## β-Si3N4 (0001) surface without adsorbates, Ta atom (bonded to 5 Cl, and to N of the surface) of intact adsorbed TaCl5, adsorption density 0.67 nm⁻²
PBEsol ΔSCF on r2SCAN+rVV10 geometries results
remark: not checked against measurements; the surface is metastable, as it has a lower form; partly dissociated, with a bond stretched by over 18%; less sure, as electrons probably drifted into a level that the hole pulls down; less sure for a transition metal in a compound
Ta 4f7/2 binding energy shift relative to Ta bonded to 5 Cl in gas-phase TaCl5: -1.65 eV